First-principles data

1. clean NiSi(010) (Pnma setting, b the shortest axis), surface Ni atom (bonded to 5 Si, and to W of the adsorbate; 0.1 Å below the adsorbate-free surface's top heavy atom) beside reacted WCl6 (split into Cl4W (on Ni and Si) and 2 × Cl (on Si)), adsorbed at a surface density of 0.89 × 10¹⁴ per cm²: r2SCAN ΔSCF on r2SCAN+rVV10 geometries (remark: its lab check passed, but had no case like this; the thin slab distorts; the surface is metastable, as it has a lower form; its calibration, in a metal, may not carry over; other products may be lower) Ni 2p3/2 XPS peak position on a Fermi-referenced binding-energy scale calibrated with one measured line 853.23 eV
2. bare NiAl (110) substrate, surface Ni atom (bonded to 6 Al and 4 Ni, and to I of the adsorbate; 0.1 Å below the adsorbate-free surface's top heavy atom; one of 2 alike) beside reacted HI (split into I (on Al and Ni) and H (on Ni)), adsorbed at a surface density of 1.08 × 10¹⁴ per cm²: r2SCAN ΔSCF on r2SCAN+rVV10 geometries (remark: its lab check passed, but had no case like this; other products may be lower) Ni 2p3/2 XPS peak position on a Fermi-referenced binding-energy scale calibrated with one measured line 852.61 eV, XPS chemical shift of Ni 2p3/2 from the substrate component -0.26 eV, initial-state contribution to the Ni 2p3/2 core-level shift relative to the substrate peak -0.26 eV, Ni 2p3/2 final-state shift vs. the substrate line 0.00 eV